DFT results

[PBEsol] orthorhombic OsB₂(100), 7.2-Å-thick slab: mean nearest-neighbour distance = 1.898 angstrom, film thickness t from the outermost nuclear positions = 5.656 angstrom, minimum interatomic distance = 1.725 angstrom
[PBEsol] Ti₂GeSi₃(001) (P2/c, #13), 8.6-Å-thick slab: mean nearest-neighbour distance = 2.515 angstrom, film thickness t from the outermost nuclear positions = 6.927 angstrom, minimum interatomic distance = 2.452 angstrom
[PBEsol] GaAlB₂N₄(010) (Cm, #8), 7.1-Å-thick slab: mean nearest-neighbour distance = 1.606 angstrom, film thickness t from the outermost nuclear positions = 6.056 angstrom, minimum interatomic distance = 1.447 angstrom
[LDA] Pt2Ni3Cu, (001) film, about 12 Å thick ({101} on the underlying tetragonal axes), with Ir for the outermost Ni: mean nearest-neighbour distance = 2.502 angstrom, thickness between the outermost atoms = 11.33 angstrom, nearest-neighbour distance from a substitution site to the rest of the slab = 2.553 angstrom